Simulation summary

Within r2SCAN+rVV10, a neutral Se-site vacancy (V_Se) (site 2 of 2) in Ge4SSe2Te (space group Pm) (32-atom cell, chemical potentials of the pure elements) is found to have a formation energy E_f of 2.57 eV.
Within RPBE, a neutral S-site vacancy (V_S) in TaSTe (space group I-4m2) (24-atom cell, chemical potentials of the pure elements) (remark: doubtful: it includes the strain energy of another functional's geometry) is found to have a formation energy E_f of 3.10 eV.
Within r2SCAN meta-GGA, neutral Si on the Co site (Si_Co) (site 1 of 2) in CaZrCo4Si4 (space group C2/m) (30-atom cell, chemical potentials of the pure elements) (remark: doubtful: it includes the strain energy of another functional's geometry) is found to have a formation energy E_f of 1.27 eV.
A neutral O-site vacancy (V_O) in rock salt MgO (in the magnesium-rich limit, using a cell of 54 atoms) was studied in DFT-LDA (remark: doubtful: it includes the strain energy of another functional's geometry), where its formation energy E_f equals 1.51 eV.
Neutral Si on the C site (Si_C) in Si2CGe (space group Pmn21) (32-atom cell, chemical potentials of the pure elements) was studied in PET-MAD-S 1.6 (machine-learned potential), where its formation energy E_f equals 0.25 eV.
Within GGA-PBEsol, a neutral O-site vacancy (V_O) (site 1 of 4) in ZrGe3O8 (space group Pmmm) (36-atom cell, chemical potentials of the pure elements) is found to have a formation energy E_f of 4.71 eV.
Within MACE-MPA-0 (machine-learned potential), a neutral Sn-site vacancy (V_Sn) in yuanjiangite (AuSn) (in the gold-rich limit, using a cell of 32 atoms) is found to have a formation energy E_f of 0.67 eV.
Within r2SCAN meta-GGA, a neutral O-site vacancy (V_O) (site 4 of 6) in Ga4SnSiO10 (space group Amm2) (48-atom cell, chemical potentials of the pure elements) is found to have a formation energy E_f of 4.96 eV.
Within PET-OMat-S+D3(BJ) (machine-learned potential), neutral P on the Cu site (P_Cu) in CuP2 (space group P21/c) (in the phosphorus-rich limit, using a cell of 24 atoms) is found to have a formation energy E_f of 2.02 eV.
Within DFT-LDA, a neutral Se-site vacancy (V_Se) (site 1 of 3) in Nb2W2S5Se3 (space group P3m1) (36-atom cell, chemical potentials of the pure elements) (remark: doubtful: it includes the strain energy of another functional's geometry) is found to have a formation energy E_f of 2.39 eV.
A neutral Sc-on-In antisite in ScInGa2O6 (space group R3) (40-atom cell, from the pure elements) was studied in revPBE (remark: doubtful: it includes the strain energy of another functional's geometry), where its formation energy E_f equals -5.11 eV.
A neutral native Cu interstitial (Cu_i) in fcc Cu (27-atom cell, chemical potentials of the pure elements) was studied in GFN1-xTB (tight binding), where its formation energy E_f equals 2.24 eV.